As1 Ca1 F1 Mg1 O4 (C2/c), Ge substituting for As, 1 in every 4 substituted; HSE06; calculated largest energy gap near the Fermi level 3.810 eV; calculated HOMO-LUMO gap 2.396 eV; net spin magnetisation per cell 1 μB; largest on-site spin moment 0.451 μB
Al2 Cu4 Ti3 (P-3m1); PBEsol; formation energy from the elements -0.26 eV/atom
MgTiF6 (Fm-3m), Au substituting for Mg, 1 in 8; r2SCAN; cell length a 7.513 angstrom; avg. dopant–NN distance (6 neighbors) 2.220 angstrom; per-atom volume change ΔV/V0 -6.830 %
ZrWMoS6, neutral S vacancy (next to 1 Mo and 2 Zr) in a sheet, 27-atom cell; PBEsol; electron work function 5.63 eV
Pd6 Sc1 Sn2 (P-62m); SevenNet-0 (machine-learned potential); VRH shear modulus G 22.54 GPa; aggregate Young's modulus Y (VRH) 63.95 GPa; C11 187.1 GPa; C12 137.6 GPa; C13 108.6 GPa; C33 135.2 GPa
Ni3 Pt1 (R-3m); PBEsol; bulk modulus 238 GPa
Ag3 In1 O8 P2 (C2/m); PBEsol; electron band mass 0.45 m_e
Cu2 Fe1 Ga3 (P4/mmm); r2SCAN; mean atomic volume 12.6 Å³/atom
Cd2 S1 Se1 (Pm), Cu substituting for Cd (site 1 of 6), 1 in every 12 substituted; PET-OMat-S (machine-learned potential); substitutional energy 1.32 eV
Al1 As3 Ga3 P1 (P3m1), (11-20) face, 4.0 Å thick; r2SCAN+D4; electron affinity 3.69 eV
gadolinium monosilicide (Pnma), (010) face, 7.7 Å thick; PBEsol+U; electron work function 3.32 eV
Au1 Cu6 Pd2 Pt3 (I4mm); PBEsol; DOS within ~0.4 eV of EF 0.813 states/eV per atom; alloy formation enthalpy from the P4/mmm parent compounds Pt2PdCu3 and Au2PdCu3 -5.054 meV/atom